Computed values

crystal	space group	system	theory	result
SnCu<sub>2</sub>ZnO<sub>4</sub>	P4mm	P = 3 GPa	rev-vdW-DF2	unit cell dimension a 3.830 Å; c 6.953 Å; ρ<sub>calc</sub> 6.108 g/cm^3; average nearest-neighbor distance 1.993 Å; shortest Cu nearest-neighbour distance 1.937 Å; d<sub>max</sub> from Cu to its first coordination shell 1.945 Å
In<sub>3</sub>Co	P4<sub>2</sub>/mnm	(001) plane strained biaxially by -1.5%	PET-OMAD-S (machine-learned potential)	energy relative to the unstrained structure 3.391 meV atom⁻¹; average in-plane stress (tensile positive) -1.824 GPa